Calculated properties

wurtzite-phase ZnO(0001) film with top and bottom MoSi2(110) electrodes shorted together, t = 8 cation planes, tetragonal MoSi2 electrodes strained to the film, ideal abrupt interfaces, single-domain
functional: PBEsol with a finer k-mesh on r²SCAN+rVV10 geometries
remark: the same calculation in r2SCAN+rVV10 missed its lab check; the electrode is strained by up to 5.6%; carriers spilled into the film in r2SCAN+rVV10, so barriers and fields reflect a pinned band edge, not the interface; includes any change in the interface's bonding
ΔΦB for electrons (P away from electrode − P toward electrode): -0.68 eV

Pd(111)/Al0.67Sc0.33N(0001)/Pt(111) capacitor, listed top to bottom, with wurtzite Al0.67Sc0.33N, short-circuited, 8 cation planes thick, ordered alloy with zigzag chains of the rarer cation, fcc Pt and fcc Pd strained to fit the film, abrupt single-domain model, at the bottom electrode
functional: PBEsol with a finer k-mesh on r²SCAN+rVV10 geometries
remark: the same calculation in r2SCAN+rVV10 missed its lab check; includes any change in the interface's bonding
ΔΦB for electrons (P away from electrode − P toward electrode): -0.31 eV

short-circuited Mo(110)/Hf0.5Zr0.5O2(001)/Mo(110) capacitor with a polar Pca2_1 film, 8 cation planes thick, ordered alloy, bcc Mo strained to fit the film, abrupt single-domain model, polarization counted from cubic fluorite, with 1/6 O added for each outermost cation at its top interface, at the top electrode
functional: PBEsol with a finer k-mesh on r²SCAN+rVV10 geometries
remark: the same calculation in r2SCAN+rVV10 missed its lab check; includes any change in the interface's bonding
ΔΦB for electrons (P away from electrode − P toward electrode): -0.23 eV

short-circuited Ti(0001)/ZrO2(001)/Ti(0001) capacitor with a polar Pca2_1 film, film thickness: 8 cation planes, electrodes: hcp Ti strained to the film, interfaces: abrupt, single domain, P reference: cubic fluorite
functional: LDA on r²SCAN+rVV10 geometries
remark: the same calculation in r2SCAN+rVV10 missed its lab check; includes any change in the interface's bonding
ΔΦB for electrons (P away from electrode − P toward electrode): 0.30 eV

a shorted capacitor of wurtzite Al0.86Sc0.14N (0001) between Ti(0001) electrodes, 8 cation planes thick, ordered alloy with zigzag chains of the rarer cation, hcp Ti strained to fit the film, single domain
functional: r²SCAN+rVV10
remark: this method missed its lab check; an interface reacted; includes any change in the interface's bonding
ΔΦB for electrons (P away from electrode − P toward electrode): -1.13 eV
effective screening length of the electrodes: -0.038 Å

a shorted capacitor of polar (Pca21) Hf0.5Zr0.5O2 (001) between Ta-ended TaN(111) electrodes, 8 cation planes thick, ordered alloy, rock-salt TaN strained to fit the film, abrupt single-domain model, polarization counted from cubic fluorite, with 1/2 O removed for each outermost cation at its top interface, at the top electrode
functional: spin-polarized r²SCAN+rVV10 on geometries relaxed without spin
remark: the same calculation in r2SCAN+rVV10 missed its lab check; an electrode reconstructed; includes any change in the interface's bonding
ΔΦB for electrons (P away from electrode − P toward electrode): 0.72 eV

shorted Hf0.5Zr0.5O2-based FeCAP (Pca21 phase, (111) orientation) with Pt(111) electrodes, 6 cation planes thick, ordered alloy, fcc Pt strained to fit the film, abrupt single-domain model, polarization counted from cubic fluorite, with 1 O added for each outermost cation at its top interface, at the bottom electrode
functional: TASK on r²SCAN+rVV10 geometries
remark: the same calculation in r2SCAN+rVV10 missed its lab check; an electrode reconstructed; includes any change in the interface's bonding
ΔΦB for electrons (P away from electrode − P toward electrode): 0.25 eV

short-circuited W(110)/Hf0.5Zr0.5O2(001)/W(110) capacitor with a polar Pca2_1 film, 8 cation planes thick, ordered alloy, bcc W strained to fit the film, abrupt single-domain model, polarization counted from cubic fluorite, with Al in place of all the outermost cations and 1/2 O removed for each outermost cation at its top interface, at the top electrode
functional: LDA on r²SCAN+rVV10 geometries
remark: the same calculation in r2SCAN+rVV10 missed its lab check; includes any change in the interface's bonding
ΔΦB for electrons (P away from electrode − P toward electrode): 0.73 eV

shorted metal-ferroelectric-metal structure of Pca2_1 ZrO2(001) with Ti-terminated TiN(111) as top and bottom electrodes, 8 cation planes thick, rock-salt TiN strained to fit the film, abrupt single-domain model, polarization counted from cubic fluorite, with 1 O added for each outermost cation at its top interface, at the bottom electrode
functional: TASK on r²SCAN+rVV10 geometries
remark: the same calculation in r2SCAN+rVV10 missed its lab check; includes any change in the interface's bonding
ΔΦB for electrons (P away from electrode − P toward electrode): 0.52 eV

CoSi2(001)/Pca2_1-Hf0.5Zr0.5O2(001)/CoSi2(001) junction in short circuit with Si termination of both electrodes, 8 cation layers thick, ordered alloy, fluorite-type CoSi2 strained to match the film, abrupt interfaces, single domain, polarization referenced to cubic fluorite
functional: PBEsol on r²SCAN+rVV10 geometries
remark: the same calculation in r2SCAN+rVV10 missed its lab check; the electrode is strained by up to 5.1%; includes any change in the interface's bonding
ΔΦB for electrons (P away from electrode − P toward electrode): 0.02 eV

a shorted capacitor of tetragonal (P4mm) PbZr0.5Ti0.5O3 (001) between Rh-ended RhAl(001) electrodes, 16 cation planes thick, ending in (Zr,Ti)O2 below and PbO above, ordered alloy, CsCl-type RhAl strained to fit the film, abrupt single-domain model, at the top electrode
functional: PBEsol on r²SCAN+rVV10 geometries
remark: the same calculation in r2SCAN+rVV10 missed its lab check; the electrode is strained by up to 5.2%; a band edge is near the Fermi level in r2SCAN+rVV10, so carriers may spill into the film; includes any change in the interface's bonding
ΔΦB for electrons (P away from electrode − P toward electrode): 0.53 eV

short-circuited Ru(0001)/Hf0.5Zr0.5O2(111)/Ru(0001) capacitor with a polar Pca2_1 film, 6 cation planes thick, ordered alloy, hcp Ru strained to fit the film, abrupt single-domain model, polarization counted from cubic fluorite, with Mo in place of the metal of the electrode's first plane at its top interface, at the bottom electrode
functional: RPBE on r²SCAN+rVV10 geometries
remark: the same calculation in r2SCAN+rVV10 missed its lab check; includes any change in the interface's bonding
ΔΦB for electrons (P away from electrode − P toward electrode): -0.26 eV

a shorted capacitor of polar (Pca21) Hf0.5Zr0.5O2 (111) between Rh(111) electrodes, 6 cation planes thick, ordered alloy, fcc Rh strained to fit the film, abrupt single-domain model, polarization counted from cubic fluorite, with 1/2 O added and 1/2 H added for each outermost cation at its top interface, at the top electrode
functional: PBEsol with a finer k-mesh on r²SCAN+rVV10 geometries
remark: the same calculation in r2SCAN+rVV10 missed its lab check; includes any change in the interface's bonding
ΔΦB for electrons (P away from electrode − P toward electrode): -0.21 eV

MFM capacitor of tetragonal (P4mm) PbZr0.5Ti0.5O3 (001) with its Co-terminated CoAl(001) top and bottom electrodes shorted, 16 cation planes thick, ending in (Zr,Ti)O2 below and PbO above, ordered alloy, CsCl-type CoAl strained to fit the film, abrupt single-domain model, at the top electrode
functional: RPBE on r²SCAN+rVV10 geometries
remark: the same calculation in r2SCAN+rVV10 missed its lab check; sensitive to spin; a band edge may be pinned at the Fermi level; a band edge is near the Fermi level in r2SCAN+rVV10, so carriers may spill into the film; includes any change in the interface's bonding
ΔΦB for electrons (P away from electrode − P toward electrode): 1.02 eV

wurtzite Al0.67Sc0.33N(0001) film sandwiched between two Pt(111) electrodes under short-circuit boundary conditions, 8 cation planes thick, ordered alloy with zigzag chains of the rarer cation, fcc Pt strained to fit the film, single domain, with 1/3 F added for each outermost cation at its top interface, at the bottom electrode
functional: PBEsol with a finer k-mesh on r²SCAN+rVV10 geometries
remark: the same calculation in r2SCAN+rVV10 missed its lab check; an interface reacted; includes any change in the interface's bonding
ΔΦB for electrons (P away from electrode − P toward electrode): -0.43 eV

a shorted capacitor of polar (Pca21) Hf0.5Zr0.5O2 (001) between LaO-ended LaNiO3(001) electrodes, 8 cation planes thick, ordered alloy, cubic perovskite LaNiO3 strained to fit the film, abrupt single-domain model, polarization counted from cubic fluorite
functional: RPBE on r²SCAN+rVV10 geometries
remark: the same calculation in r2SCAN+rVV10 missed its lab check; the electrode is strained by up to 6.2%; an electrode reconstructed; includes any change in the interface's bonding
ΔΦB for electrons (P away from electrode − P toward electrode): 0.35 eV

a shorted capacitor of wurtzite Al0.67Sc0.33N (0001) on Pt(111) and under Hf-ended HfN(111), 8 cation planes thick, ordered alloy with zigzag chains of the rarer cation, fcc Pt and rock-salt HfN strained to fit the film, abrupt single-domain model, at the top electrode
functional: spin-polarized r²SCAN+rVV10 on geometries relaxed without spin
remark: the same calculation in r2SCAN+rVV10 missed its lab check; includes any change in the interface's bonding
ΔΦB for electrons (P away from electrode − P toward electrode): 0.56 eV

RhAl(110)/FE-HfO2(001) (Pca2_1)/RhAl(110) junction at zero bias (short circuit), single-domain film of 8 cation layers, sharp interfaces, RhAl (CsCl structure) strained to the film lattice, P relative to cubic fluorite
functional: PBEsol on r²SCAN+rVV10 geometries
remark: the same calculation in r2SCAN+rVV10 missed its lab check; includes any change in the interface's bonding
ΔΦB for electrons (P away from electrode − P toward electrode): -0.61 eV

shorted capacitor of wurtzite Al0.67Sc0.33N (0001) on Al(111) and under Ru(0001), 8 cation planes thick, ordered alloy with zigzag chains of the rarer cation, fcc Al and hcp Ru strained to fit the film, abrupt single-domain model, at the top electrode
functional: LDA on r²SCAN+rVV10 geometries
remark: the same calculation in r2SCAN+rVV10 missed its lab check; an electrode reconstructed; includes any change in the interface's bonding
ΔΦB for electrons (P away from electrode − P toward electrode): -0.49 eV

MoSi2(001)/Pca2_1-Hf0.5Zr0.5O2(001)/MoSi2(001) junction in short circuit with Si termination of both electrodes, 8 cation planes thick, ordered alloy, tetragonal MoSi2 strained to fit the film, abrupt single-domain model, polarization counted from cubic fluorite
functional: TASK on r²SCAN+rVV10 geometries
remark: the same calculation in r2SCAN+rVV10 missed its lab check; includes any change in the interface's bonding
ΔΦB for electrons (P away from electrode − P toward electrode): -1.07 eV

shorted metal-ferroelectric-metal structure of Pca2_1 Hf0.5Zr0.5O2(001) with Ti-terminated TiN(111) as top and bottom electrodes, 8 cation planes thick, ordered alloy, rock-salt TiN strained to fit the film, abrupt single-domain model, polarization counted from cubic fluorite, with Mo in place of the metal of the electrode's first plane at its top interface, at the bottom electrode
functional: spin-polarized r²SCAN+rVV10 on geometries relaxed without spin
remark: the same calculation in r2SCAN+rVV10 missed its lab check; includes any change in the interface's bonding
ΔΦB for electrons (P away from electrode − P toward electrode): 0.57 eV

wurtzite-type Al0.67Sc0.33N(0001) capacitor with Ti-terminated TiN(111) electrodes at zero bias, 8 cation planes thick, ordered alloy with zigzag chains of the rarer cation, rock-salt TiN strained to fit the film, abrupt single-domain model, with Pt in place of the metal of the electrode's first plane at its top interface, at the top electrode
functional: RPBE on r²SCAN+rVV10 geometries
remark: the same calculation in r2SCAN+rVV10 missed its lab check; the electrode is strained by up to 5.6%; an electrode reconstructed; includes any change in the interface's bonding
ΔΦB for electrons (P away from electrode − P toward electrode): -0.59 eV

shorted capacitor of wurtzite AlN (0001) on Pt(111) and under Ti-ended TiN(111), 8 cation planes thick, fcc Pt and rock-salt TiN strained to fit the film, abrupt single-domain model, at the bottom electrode
functional: LDA on r²SCAN+rVV10 geometries
remark: the same calculation in r2SCAN+rVV10 missed its lab check; an electrode reconstructed; includes any change in the interface's bonding
ΔΦB for electrons (P away from electrode − P toward electrode): -0.01 eV

RuAl(110)/FE-ZrO2(001) (Pca2_1)/RuAl(110) junction at zero bias (short circuit), single-domain film of 8 cation layers, sharp interfaces, RuAl (CsCl structure) strained to the film lattice, P relative to cubic fluorite
functional: LDA on r²SCAN+rVV10 geometries
remark: the same calculation in r2SCAN+rVV10 missed its lab check; includes any change in the interface's bonding
ΔΦB for electrons (P away from electrode − P toward electrode): -0.39 eV

short-circuited Ru(0001)/ZrO2(111)/Ru(0001) capacitor with a polar Pca2_1 film, 6 cation planes thick, hcp Ru strained to fit the film, abrupt single-domain model, polarization counted from cubic fluorite, with 1 O added for each outermost cation at its top interface, at the bottom electrode
functional: r²SCAN+rVV10
remark: this method missed its lab check; includes any change in the interface's bonding
ΔΦB for electrons (P away from electrode − P toward electrode): -0.30 eV
effective screening length of the electrodes: -0.044 Å

wurtzite AlN(0001) film sandwiched between two Pt(111) electrodes under short-circuit boundary conditions, 8 cation planes thick, fcc Pt strained to fit the film, abrupt single-domain model, with 1 N removed and 1 O added for each outermost cation at its top interface, at the bottom electrode
functional: PBEsol on r²SCAN+rVV10 geometries
remark: the same calculation in r2SCAN+rVV10 missed its lab check; an electrode reconstructed; includes any change in the interface's bonding
ΔΦB for electrons (P away from electrode − P toward electrode): -0.06 eV

wurtzite-type Al0.75Y0.25N(0001) capacitor with N-terminated HfN(111) electrodes at zero bias, idealized single-domain stack with sharp interfaces, film of 8 cation planes with minority cations ordered in zigzag chains, its in-plane lattice imposed on HfN (NaCl prototype)
functional: LDA on r²SCAN+rVV10 geometries
remark: the same calculation in r2SCAN+rVV10 missed its lab check; an electrode reconstructed; includes any change in the interface's bonding
ΔΦB for electrons (P away from electrode − P toward electrode): 0.73 eV

short-circuited Rh(111)/HfO2(001)/Rh(111) capacitor with a polar Pca2_1 film, 8 cation layers thick, fcc Rh strained to match the film, abrupt interfaces, single domain, polarization referenced to cubic fluorite
functional: LDA on r²SCAN+rVV10 geometries
remark: the same calculation in r2SCAN+rVV10 missed its lab check; the electrode is strained by up to 5.8%; includes any change in the interface's bonding
ΔΦB for electrons (P away from electrode − P toward electrode): -0.66 eV

MFM capacitor of tetragonal (P4mm) PbZr0.5Ti0.5O3 (001) with its Ir-terminated IrAl(001) top and bottom electrodes shorted, 17 cation planes thick, ending in PbO, ordered alloy, CsCl-type IrAl strained to fit the film, abrupt single-domain model
functional: LDA on r²SCAN+rVV10 geometries
remark: the same calculation in r2SCAN+rVV10 missed its lab check; the electrode is strained by up to 5.7%; includes any change in the interface's bonding
ΔΦB for electrons (P away from electrode − P toward electrode): -0.02 eV

shorted metal-ferroelectric-metal structure of Pca2_1 Hf0.5Zr0.5O2(001) with O-terminated RuO2(100) as top and bottom electrodes, 8 cation planes thick, ordered alloy, rutile RuO2 strained to fit the film, abrupt single-domain model, polarization counted from cubic fluorite, with 1 O removed for each outermost cation at its top interface, at the top electrode
functional: PBEsol on r²SCAN+rVV10 geometries
remark: the same calculation in r2SCAN+rVV10 missed its lab check; an electrode reconstructed; sensitive to spin; includes any change in the interface's bonding
ΔΦB for electrons (P away from electrode − P toward electrode): -0.14 eV

capacitor stack at 0 V (film: wurtzite Zn0.67Mg0.33O (0001), both electrodes: Ti (0001)), hcp titanium contacts strained to fit a film 8 cation layers thick, ordered alloy with the less common cation in zigzag chains, single polarization domain
functional: LDA on r²SCAN+rVV10 geometries
remark: the same calculation in r2SCAN+rVV10 missed its lab check; an electrode reconstructed; an interface reacted; a band edge is near the Fermi level in r2SCAN+rVV10, so carriers may spill into the film; includes any change in the interface's bonding
ΔΦB for electrons (P away from electrode − P toward electrode): -0.21 eV

RuAl(110)/FE-Hf0.5Zr0.5O2(001) (Pca2_1)/RuAl(110) junction at zero bias (short circuit), 8 cation planes thick, ordered alloy, CsCl-type RuAl strained to fit the film, abrupt single-domain model, polarization counted from cubic fluorite, with 1/2 F added for each outermost cation at its top interface, at the bottom electrode
functional: LDA on r²SCAN+rVV10 geometries
remark: the same calculation in r2SCAN+rVV10 missed its lab check; includes any change in the interface's bonding
ΔΦB for electrons (P away from electrode − P toward electrode): -0.05 eV